First-principles data

Compound; System; Theory; Remark; Molecular ΔE_ads (negative for binding) [eV]
bare (110) face of tungsten; "Mo(C6H6)2 adsorbed on a full inhibitor layer of aniline (bound by aniline → C6H6N* + ½ H2; 2.0 per nm²), 1.48 nm² supercell"; rev-vdW-DF2//r2SCAN+rVV10; "not checked against measurements; a structure isn't fully relaxed"; -0.79